Computed values

Calculations on TaW2S2Se4 [P3m1] with optB88-vdW (remark: doubtful: it includes the strain energy of another functional's geometry) yield a ΔH<sub>f</sub> of -0.58 eV atom⁻¹.
Calculations on AlCu<sub>2</sub>S<sub>3</sub>SeTl [P1, No. 1] with SevenNet-l3i5 (machine-learned potential) yield a ΔH<sub>f</sub> of -0.51 eV atom⁻¹.
With vdW-DF-cx, we obtain for Bi<sub>3</sub>CuHf<sub>2</sub> [P-4m2, No. 115] a ΔH<sub>f</sub> of -0.05 eV atom⁻¹.
Calculations on Hg<sub>4</sub>S<sub>2</sub>SeTe [Amm2, No. 38] with vdW-DF-C09 yield a ΔH<sub>f</sub> of -0.28 eV atom⁻¹.
With PET-OMat-S (machine-learned potential), we obtain for Ga<sub>4</sub>SSe<sub>2</sub>Te<sub>3</sub> [Cm, No. 8] a ΔH<sub>f</sub> of -0.44 eV atom⁻¹.
Calculations on CdGa<sub>3</sub>Sc<sub>2</sub> [P3m1, No. 156] with PET-OMat-S (machine-learned potential) yield a ΔH<sub>f</sub> of -0.46 eV atom⁻¹.
Calculations on Ga<sub>4</sub>O<sub>4</sub>Si [I-4, No. 82] with DFT (r2SCAN) yield a ΔH<sub>f</sub> of -1.33 eV atom⁻¹.
With DFT-PBEsol, we obtain for LaTeF [P4/nmm] a ΔH<sub>f</sub> of -2.73 eV atom⁻¹.
Calculations on AsGa<sub>2</sub>In<sub>5</sub>Sb<sub>6</sub> [R3m, No. 160] with DFT-PBEsol yield a ΔH<sub>f</sub> of -0.09 eV atom⁻¹.
With DFT (r2SCAN), we obtain for BaCu<sub>2</sub>SeTe<sub>3</sub>Ti [P1, No. 1] a ΔH<sub>f</sub> of -0.89 eV atom⁻¹.
With DFT (r2SCAN), we obtain for Ra<sub>2</sub>S<sub>3</sub>Sr [Immm, No. 71] a ΔH<sub>f</sub> of -2.32 eV atom⁻¹.
Calculations on BiGa<sub>3</sub>Te<sub>6</sub> [R3m, No. 160] with DFT (LDA) (remark: doubtful: it includes the strain energy of another functional's geometry) yield a ΔH<sub>f</sub> of -0.16 eV atom⁻¹.
Calculations on Pd<sub>6</sub>Sc<sub>4</sub>TiV [C2/m, No. 12] with DFT (LDA) (remark: doubtful: it includes the strain energy of another functional's geometry) yield a ΔH<sub>f</sub> of -0.67 eV atom⁻¹.
With DFT-PBEsol, we obtain for Al<sub>3</sub>As<sub>4</sub>Sb [P3m1, No. 156] a ΔH<sub>f</sub> of -0.18 eV atom⁻¹.
With DFT-PBEsol, we obtain for Ca<sub>2</sub>Rh<sub>3</sub> [Immm, No. 71] a ΔH<sub>f</sub> of -0.26 eV atom⁻¹.
Calculations on CdMgSTe [P3m1, No. 156] with vdW-DF3-opt2 yield a ΔH<sub>f</sub> of -0.80 eV atom⁻¹.
With AM05, we obtain for TiW<sub>2</sub> [Fd-3m, No. 227] a ΔH<sub>f</sub> of 0.05 eV atom⁻¹.
In the lab, AlAsO4 (P3121) shows a formation enthalpy of -1431.1 kJ/mol (298.15 K). With LAK, we obtain for AlAsO4 [Cmmm] a ΔH<sub>f</sub> of -2.23 eV atom⁻¹.
With rVV10, we obtain for SeTeTi [Cm, No. 8] a ΔH<sub>f</sub> of -0.86 eV atom⁻¹.
With DFT (LDA), we obtain for BiCsHY [P3m1, No. 156] a ΔH<sub>f</sub> of -0.48 eV atom⁻¹.
Calculations on TiCoIrSn [I-4m2] with AM05 yield a ΔH<sub>f</sub> of -0.49 eV atom⁻¹.
Calculations on MgSe<sub>5</sub>Zn<sub>4</sub> [I-4, No. 82] with DFT (LDA) (remark: doubtful: it includes the strain energy of another functional's geometry) yield a ΔH<sub>f</sub> of -0.76 eV atom⁻¹.
Calculations on AlGa<sub>3</sub>P<sub>3</sub>Sb [Pm, No. 6] with r2SCAN+rVV10 yield a ΔH<sub>f</sub> of -0.43 eV atom⁻¹.
With DFT (r2SCAN), we obtain for MoFe2InN [P4/mmm] a ΔH<sub>f</sub> of -0.03 eV atom⁻¹.